DFT results

MnCoAl2 in P4/mmm, (102) surface by DFT (r2SCAN) -> E_ads(C) from r2SCAN 2.518 eV, ΔE_CH3* (r2SCAN) 0.36 eV, difference in adsorption energy (C minus CH3) at the r2SCAN level 2.16 eV
NiPd3S4 in P42/m by DFT (r2SCAN) -> E_ads(C) from r2SCAN 3.243 eV, difference in adsorption energy (C minus CH3) at the r2SCAN level 2.78 eV
Y3Pd12Bi in P4/mmm, (114) surface, slab: large by DFT (r2SCAN) -> E_ads(C) from r2SCAN 2.04 eV
UCoGe in Pnma, (101) surface by DFT (r2SCAN) -> E_ads(C) from r2SCAN 1.774 eV, ΔE_CH3* (r2SCAN) 0.25 eV, difference in adsorption energy (C minus CH3) at the r2SCAN level 1.53 eV
orthorhombic MnCoSi in Pnma, (101) surface by DFT (r2SCAN) -> E_ads(C) from r2SCAN 2.164 eV, ΔE_CH3* (r2SCAN) 0.03 eV, difference in adsorption energy (C minus CH3) at the r2SCAN level 2.14 eV
B19 WIr by DFT (r2SCAN) -> E_ads(C) from r2SCAN 1.67 eV
WAl in P4/nmm, (110) surface, slab: large by DFT (r2SCAN) -> E_ads(C) from r2SCAN 1.77 eV, E_ads(O) from r2SCAN -1.34 eV, E_ads(C) − E_ads(O) (r2SCAN) 3.102 eV
TbPd5Al2 in I4/mmm, (001) surface by DFT (r2SCAN) -> E_ads(C) from r2SCAN 2.918 eV, ΔE_CH3* (r2SCAN) 0.06 eV, difference in adsorption energy (C minus CH3) at the r2SCAN level 2.85 eV
Pd12ZnBi3 in P4/mmm, (114) surface by DFT (r2SCAN) -> E_ads(C) from r2SCAN 2.454 eV
RhPtBe2 in Fm-3m, (110) surface by DFT (r2SCAN) -> E_ads(C) from r2SCAN 2.263 eV, ΔE_CH3* (r2SCAN) 0.58 eV, difference in adsorption energy (C minus CH3) at the r2SCAN level 1.68 eV
L11 PtCu in R-3m, (01-12) surface by DFT (r2SCAN) -> E_ads(C) from r2SCAN 2.446 eV, ΔE_CH3* (r2SCAN) 0.38 eV, difference in adsorption energy (C minus CH3) at the r2SCAN level 2.06 eV
Co2CuGe2 in Pnma, (001) surface, slab: large by DFT (r2SCAN) -> E_ads(C) from r2SCAN 3.228 eV, ΔE_CH3* (r2SCAN) 0.68 eV, difference in adsorption energy (C minus CH3) at the r2SCAN level 2.54 eV